DFT (r2SCAN) run on CsPaO3 (space group #221) finished: computed band gap = 3.2 eV
DFT (r2SCAN) run on CaPt4In6 (space group P-6m2) finished: computed band gap = 0.0 eV
r2SCAN+rVV10 run on C19H14F2O5 (space group P-1) finished: computed band gap = 2.8 eV
hybrid DFT (HSE06) run on Cu2C5NH4SCl (space group #7) finished: computed band gap = 2.6 eV
r2SCAN+U+rVV10 run on K2MnAuBr6 (space group #87) finished: computed band gap = 0.4 eV
hybrid DFT (HSE06) run on RbTlMnSe2 (space group C2/m) finished: computed band gap = 2.2 eV
r2SCAN+rVV10 run on ordered FrGaSe0.5S1.5 (space group #1) finished: computed band gap = 3.3 eV
hybrid DFT (HSE06) run on Cd(OH)Br (space group #186) finished: computed band gap = 2.9 eV